Simulation summary

Within DFT-HSE06, the (110) surface plane of pyrite-type magnesium peroxide (top layer O, then Mg2O2, from the bulk band edges) is found to have an ionisation energy of 7.41 eV.

Within DFT-HSE06, the (01-12) surface plane of Ba3Ta2VO9 (P-3m1) (top layer half a layer of O, then BaTaO, from the bulk band edges) is found to have an ionisation energy of 3.34 eV.

Within DFT-HSE06, the (010) surface plane of lithium indium tungstate (LiInW2O8) (C2/c) (top layer 4 O, then In, from the bulk band edges) is found to have an ionisation energy of 8.32 eV.

The (102) surface plane of Rb2In3 (I4/mmm) (top layer RbIn2, then Rb2In2, from the bulk band edges) was studied in DFT-r2SCAN, where its ionisation energy equals 1.94 eV.

Within DFT-HSE06, the (10-1) surface plane of La2TiVO6 (P2_1/c) (top layer O, then O and O, from the bulk band edges) is found to have an ionisation energy of 3.58 eV.

Within DFT-HSE06, the (11-20) surface plane of WZ indium phosphide (top layer InP, then InP, from the bulk band edges) is found to have an ionisation energy of 5.49 eV. In experiments on InP (phase not stated), the ionisation energy is 5.69 eV (photothreshold).

Within DFT-HSE06, the (110) surface plane of cesium copper tribromide (CsCuBr3) (C222_1) (top layer Cs, then Br, from the bulk band edges) is found to have an ionisation energy of 6.02 eV.

The (101) surface plane of BeCdSn2P4 (I-4) (top layer half a layer of Cd, then P, from the bulk band edges) was studied in DFT-HSE06, where its ionisation energy equals 5.17 eV.

The (20-1) surface of C6H8ClCuN2 (C2/c) (ending in half a plane of H over NH, C, C, C, H, CuC, 2 H, HCl, CH, C, N, N, C, CH, HCl, 2 H, CuC, H, C, C, C, NH, 4 H and NH, from the bulk band edges) was studied in r2SCAN+rVV10, where its ionisation energy equals 5.11 eV.

Within DFT-r2SCAN, the (112) surface plane of Ba2CuWO6 (I4/mmm) (top layer half a layer of O, then O and Ba2CuWO2, from the bulk band edges) is found to have an ionisation energy of 5.97 eV.

Within r2SCAN+rVV10, the (001) surface plane of ordered Ba0.75Sr0.25S (P4/mmm) (top layer BaS, then SrS, from the bulk band edges) is found to have an ionisation energy of 4.39 eV.

The (310) surface plane of CaPd3Ti4O12 (Im-3) (top layer 2 Pd (out of Pd2Ti2), then 3 O, from the bulk band edges) was studied in DFT-HSE06, where its ionisation energy equals 6.25 eV.

The (001) surface plane of SrSc2Se4 (Pnma) (top layer Se, then Sr, from the bulk band edges) was studied in r2SCAN+rVV10, where its ionisation energy equals 5.45 eV.

Within DFT-r2SCAN, the (100) surface of SmSF (P4/nmm) (ending in SmSF over SmSF, from the bulk band edges) (remark: 4f levels left out) is found to have an ionisation energy of 5.74 eV.

The (100) surface plane of γ-silicon nitride (top layer half a layer of Si, then Si2N4, from the bulk band edges) was studied in DFT-HSE06, where its ionisation energy equals 7.57 eV.

The (01-12) surface plane of BaAl2O(BO3)2 (R32) (top layer B, then O, from the bulk band edges) was studied in DFT-HSE06, where its ionisation energy equals 6.60 eV.